HSE12 gives the point defect In_Sn in tetragonal CdS₂Sn [P4/mmm] (1 of 8 replaced) a DOS within ~0.4 eV of EF of 0.111 states/eV per atom. vdW-DF3-opt2 predicts that orthorhombic Cu₃Nb₄ [Cmmm] has a DOS within ~0.4 eV of EF of 0.909 states/eV per atom.